Ti4PdPt3Si4 in P-43m
functional: PET-MAD-S 1.6 (machine-learned potential)
Voigt–Reuss–Hill shear modulus: 71.66 GPa
E_VRH: 189.2 GPa
elastic constant C11: 245.3 GPa
elastic constant C12: 140.2 GPa
elastic constant C44: 88.24 GPa
ν_H: 0.320

TiSiC2 in R3m
functional: PET-OMat-S+D3(BJ) (machine-learned potential)
remark: without LO-TO splitting
top zone-centre optical mode: 757 cm-1

AgCuSe in Cmcm
functional: GGA-PBEsol
formation energy from the elements: -0.01 eV atom⁻¹

BaSrW2O8 in I-4, +1.5% biaxial strain in the (001) plane
functional: WC
calculated energy gap: 4.45 eV

TiTaC2 in R-3m, +2% strain along [0001], no Poisson relaxation
functional: GGA-PBEsol
electronic density of states near the Fermi level (within about 0.2 eV): 0.304 states/eV per atom
average v_F: 6.686 10⁵ m/s
E(ε) − E(0): 6.866 meV/atom
uniaxial stress σ (positive in tension): 10.57 GPa

Ge3Si2C3 in Pm
functional: GFN1-xTB (tight binding)
electronic density of states near the Fermi level (within about 0.2 eV): 0.050 states/eV per atom

ThPdSn in F-43m
functional: GGA-PBEsol
conduction-band effective mass: 0.23 m₀

Ga3N2P in P3m1, (0001)-plane biaxial strain: -3%
functional: GGA-PBEsol
electronic density of states near the Fermi level (within about 0.4 eV): 0.099 states/eV per atom
E(ε) − E(0): 23.11 meV/atom
mean in-plane normal stress in the tension-positive convention: -8.621 GPa

AgI in Fm-3m
functional: PET-OMat-S (machine-learned potential)
longitudinal wave speed c_L in a polycrystal: 2.725 km s⁻¹
transverse acoustic velocity v_T in polycrystalline form: 1.291 km s⁻¹
θ_D from the mean sound velocity: 140.7 K
lab value: AgI (B3, F-43m): transverse speed of sound = 0.86 km/s (polycrystal); AgI (phase not stated): longitudinal speed of sound = 2.29 km/s (298 K); AgI (zincblende, F-43m): Debye temperature = 134 K

WRe3O12 in Pmm2
functional: WC
calculated energy gap: 0.00 eV

Ba3ZrNb2O9 in P4/mmm
functional: GGA-PBEsol
formation energy from the elements: -3.14 eV atom⁻¹

Bi2OSI2 in P-4m2
functional: r2SCAN+D4
remark: doubtful
directionally averaged hole effective mass (harmonic mean): 0.931 m₀

Ni3Pd3In2 in R3m, at 3 GPa
functional: PET-OMAD-S (machine-learned potential)
mean atomic volume: 14.0 Å3/atom

YbGePI in R3m
functional: rev-vdW-DF2
formation energy from the elements: -0.99 eV atom⁻¹

galena (PbS) in Fm-3m, +1.5% biaxial strain in the (001) plane
functional: GGA-PBE
mass per unit volume: 7.159 g/cc
average nearest-neighbor distance: 2.990 angstrom
shortest Pb nearest-neighbour distance: 2.990 angstrom
maximum first-shell Pb–neighbour separation r_max: 3.046 angstrom
ε_⊥ (normal to the (001) plane): -0.373 %
lab value: unstrained PbS (Fm-3m): density = 7.5 g/cm³ (300 K)

MnFe2Co in Imm2
functional: optB88-vdW
magnetization M: 2.00 Bohr magnetons per atom

CsKNO8I in I-4m2, +1.2% uniaxial strain along [110]
functional: PET-MAD-S 1.6 (machine-learned potential)
E(ε) − E(0): 0.190 meV/atom
uniaxial stress σ (positive in tension): 0.239 GPa

Ba3HfPb2O9 in Amm2
functional: SevenNet-l3i5 (machine-learned potential)
formation energy from the elements: -2.26 eV atom⁻¹

HgSiBi2 in P3m1
functional: GGA-PBEsol
formation energy from the elements: 0.36 eV atom⁻¹

InV2CoH6 in Amm2
functional: PET-OMat-S (machine-learned potential)
mean atomic volume: 7.9 Å3/atom

ZrTiSe4 in P21/m
functional: GGA-PBEsol
mean distance between the Se site and its first-shell neighbors: 2.671 angstrom

Ba2ZrTiO6 in P4/mmm, [100] axis strained uniaxially by -1.2%
functional: LDA
E(ε) − E(0): 1.812 meV/atom
uniaxial stress σ (positive in tension): -3.443 GPa

InGaS2 in R3m
functional: optB88-vdW
formation energy from the elements: -0.70 eV atom⁻¹

Sn2Si3Ge5 in R3m, [0001] axis strained uniaxially by +1.5%
functional: GGA-PBE
mean atomic volume: 25.3 Å3/atom